Calculated properties

Mo₂GaC MAX phase, B(C) center, 12.5% B-doped, at a (0001) biaxial strain of -0.75% (ordered structure's axes)
functional: PBEsol
D(E) averaged from about 0.4 eV below to about 0.4 eV above EF: 0.564 states/eV per atom

anatase-type ZrO₂(001) surface, 13.5 Å thick layer
functional: PW91
electron affinity: 2.87 eV
measured: ZrO2 (phase not stated): electron affinity = 2.07 eV

Cu₂TeSe(112̄0) surface (P6̄m2), 4.1 Å thick layer
functional: PBE
D(E) averaged from about 0.2 eV below to about 0.2 eV above EF: 1.016 states/eV per atom

GaAlNAs (P3m1), (11-20) surface, 3.6 Å film
functional: PBEsol
electron affinity: 3.27 eV

YScInN₃ (C2/m)
functional: WC
calculated largest eigenvalue gap in the neighborhood of the Fermi level: 1.083 eV
calculated HOMO-LUMO energy gap ΔEHL: 1.083 eV

CdHgTe₂(112̄0) surface (P3m1), 11.5 Å thick layer
functional: LDA
remark: doubtful: it includes the strain energy of another functional's geometry
E_surf: 0.26 J/m^2

Cs₂PdC₂(112̄0) surface (P3̄m1), 5.8 Å thick layer
functional: HSE06
calculated Eg (direct): 1.405 eV

GeSiO4 (P-421m), (001) surface, 11.2 Å film
functional: LDA
ionisation energy: 6.55 eV

In₄Al₂N₄AsP (Cm)
functional: SevenNet-0+D3(BJ) (machine-learned potential)
shear modulus (VRH average): 25.61 GPa
isotropic Young's modulus in the Voigt–Reuss–Hill (VRH) scheme: 69.94 GPa
maximum phonon frequency at Γ (simulation cell): 547.5 cm⁻¹
excess enthalpy over a mechanical mixture of Cm In₂AlN₂P and Cm In₂AlN₂As: 8.781 meV/atom
Poisson's ratio (Voigt–Reuss–Hill average): 0.365
Vickers hardness predicted by an empirical model: 3.868 GPa

PdAuSn₈ (C2), Bi(Sn) center (site 2 of 2), 1 of 24 replaced
functional: PET-MAD-S 1.6 (machine-learned potential)
substitution energy E_sub: 0.15 eV

GaAl6 (C2/m)
functional: PBEsol
D(E) averaged from about 0.4 eV below to about 0.4 eV above EF: 0.392 states/eV per atom

GaN, slab model of the (101̄0) surface, ≈14-Å-thick layer
functional: r2SCAN
ionisation energy: 5.89 eV

CsRb₃H₄ (Pm3̄m)
functional: PBE
remark: doubtful: it includes the strain energy of another functional's geometry
ΔHf: -0.15 eV/atom

Zr₂WMoAl₁₂ (Pmmm)
functional: MACE-MPA-0 (machine-learned potential)
bulk modulus: 136 GPa

Rb2CaHfSe4 (C2/m), (010) surface, 10.1 Å film
functional: LDA
remark: doubtful: it includes the strain energy of another functional's geometry
E_surf: 0.59 J/m^2

InGaSe₂, neutral V(Se) center (next to 3 In) in a sheet, in-plane strain εxx = εyy = +2%, 36 atoms per cell, elemental reference states
functional: PET-OMat-S+D3(BJ) (machine-learned potential)
formation enthalpy: 1.83 eV

Hf₃ZrTi₄Si₈ (Pm)
functional: LDA
D(E) averaged from about 0.4 eV below to about 0.4 eV above EF: 0.366 states/eV per atom

Ti₆Si₆C₁₁As (P3m1), dopant pair: middle
functional: PBEsol
lattice constant a: 6.463 angstrom
unit-cell parameter c: 16.18 angstrom
shortest As···As pair distance d_min: 4.547 angstrom

Ge₂PbC₃ (P3m1), two-dimensional crystal, 2L
functional: rev-vdW-DF2
remark: doubtful
cleaving energy: 0.45 J/m^2

HfZrO₄(010) surface (Pmmn), 7.1 Å thick layer
functional: LDA
electron affinity: 3.00 eV

1T-SnSe₂
functional: PBE+D3(BJ)
CBM effective mass: 0.26 m₀
measured: electron mass = 0.4 m_e (trigonal)

SnGeSeTe (P4mm), (110) surface, 8.9 Å film
functional: PBE
ionisation energy: 4.43 eV

Mg₂PBr(112̄0) surface (R3m), 8.5 Å thick layer
functional: HSE06@PBE
ionisation energy: 5.74 eV

InAlN₂(110) surface (I4̄2d), 10.0 Å thick layer
functional: PBEsol
electron affinity: 4.37 eV